single H2S molecule on freestanding monolayer h-BN with a pore formed by removing one N atom and its three neighbors and replacing the 6 edge atoms with O, translocation transition state; r2SCAN+rVV10; longest S-H bond length in the molecule: 1.318 Å; pore expansion ⟨Δr∥⟩ (mean in-plane displacement of the nearest atoms, positive away from the guest): 0.10 Å; maximum atomic displacement in the sheet: 0.94 Å; E_def(sheet): 0.93 eV; total spin moment Ms: 0.00 μB